Calculated properties

[rev-vdW-DF2] CH₃ adsorbed on the Si-terminated NbSi₂(101̄2) surface precovered with 15.6 Si atoms/nm², 1.53 nm² cell (remark: the surface itself rearranges; the layer rearranges into a lower form than its reference; an adsorbed state may be short-lived; the layer has a lower arrangement that the search missed; the layer is metastable): shortest adsorbate-to-substrate C–Si bond distance = 1.89 angstrom, C–H bond distance in the adsorbate = 1.10 angstrom